{"compound": "MnP-type NiSi", "space_group": "Pnma", "system": "interstitial F, in the lowest form on its migration path", "method": "DFT (r2SCAN)", "remark": "a rival form or path lies close; not checked against measurements", "algebraically smallest eigenvalue of P_ij, the elastic dipole tensor (positive if the crystal expands) [eV]": 12.8, "intermediate eigenvalue of the elastic dipole tensor (positive for lattice expansion) [eV]": 17.8, "highest principal component of the elastic dipole tensor, P_max (positive for expansion of the host) [eV]": 23.4}
{"compound": "rutile GeO2", "space_group": "P42/mnm", "system": "Mn on Ge's site, in its lowest form at each charge", "method": "DFT (r2SCAN)", "remark": "the supercell may bias an open shell's anisotropy; not checked against measurements", "P_min (q = 0), lowest principal value of the elastic dipole tensor P_ij (P > 0 for expansion) [eV]": -0.7, "second-largest principal component of the elastic dipole tensor for charge state 0 (positive if the defect expands the lattice) [eV]": -0.1, "largest principal value of the elastic dipole tensor in charge state 0 (positive for lattice expansion) [eV]": 0.3}
{"compound": "carbon", "space_group": "No. 227", "system": "Se_C, most stable geometry for each charge state", "method": "DFT (r2SCAN)", "lowest principal value of the force dipole tensor at defect charge q = +1, Fermi level at the top of the valence band (positive when it dilates the crystal) [eV]": 22.3, "elastic dipole tensor, middle principal component, q = +1, E_F at VBM, positive if the defect expands the lattice [eV]": 41.2, "maximum eigenvalue of the elastic dipole tensor P_ij for q = +1 and E_F = E_VBM (positive = expansive) [eV]": 41.2}
{"compound": "zinc-blende SiGe", "space_group": "F-43m", "system": "B on Si's site next to Sb on Si's site, an ordered alloy, in its lowest form at each charge", "method": "DFT (r2SCAN)", "remark": "not checked against measurements", "P_min (q = 0), lowest principal value of the elastic dipole tensor P_ij (P > 0 for expansion) [eV]": -2.5, "second-largest principal component of the elastic dipole tensor for charge state 0 (positive if the defect expands the lattice) [eV]": -2.4, "largest principal value of the elastic dipole tensor in charge state 0 (positive for lattice expansion) [eV]": -1.7}